Calculated properties

Formula; Space group; System; Theory; Remark; Isotropic ²⁹Si hyperfine coupling a [MHz]; Axial ²⁹Si hyperfine coupling b (A∥ = a + 2b) [MHz]
diamond cubic Si; Fd-3m; interstitial Fe next to interstitial H, charge +2, spin 3/2, about Cs symmetry, nucleus: Si with 4 Si at 2.36 to 2.41 Å and 1 Fe at 2.77 Å, 2.77 Å from the atom with the most spin, mean of 2 alike; r2SCAN on HSE06 geometries; the isotropic part lacks core polarization; -5.01; -0.45